DFT (r2SCAN) predicts that Rh12Zr2Si7 [P-3] has an absorption of a small sphere in water (400 to 700 nm) of 15 μm²/μm³ and an absorption of a small sphere in water (700 to 1350 nm) of 3.9 μm²/μm³.